[r²SCAN] K2GaBO4 (F-43m, No. 216), at 7.5 GPa: a-axis lattice constant = 7.412 Å, crystallographic density Dx = 3.634 g/cm³, mean nearest-neighbour (NN) spacing = 1.893 Å, min. O–1NN distance = 1.446 Å, d_max from O to its first coordination shell = 1.446 Å, volume strain εV = -5.294 %